r2SCAN gives B on Ga's site in wurtzite GaN (P63mc) (charge +1, C3v symmetry, local vibrational mode: the 3rd highest of 6, mostly of atoms other than the defect's B, in a phonon gap) a proportion of the vibrational mode's kinetic energy carried by an N neighbour 1.53 Å away from the B of the defect (greater share of 2 such neighbours) of 0.32, a fraction of the mode's kinetic energy on an N atom 1.53 Å from the defect's B (smaller fraction of 2 such atoms) of 0.30 and a mode kinetic energy fraction on N at 1.54 Å from the defect's B of 0.30.